1. monoclinic HfO2 in P21/c, S on O's site next to interstitial N, charge -3, on the O site with 3 Hf at 2.04 to 2.14 Å, atom: Hf with 5 O at 2.04 to 2.46 Å, 1 N at 2.06 Å and 1 S at 2.51 Å, 2.1 Å from the defect: PBEsol ΔSCF on r2SCAN geometries (remark: such values missed their lab check, which had only other elements; the frozen core may make Hf's shifts 10 to 20% too large) Hf 4f binding energy shift with respect to the pristine bulk -1.17 eV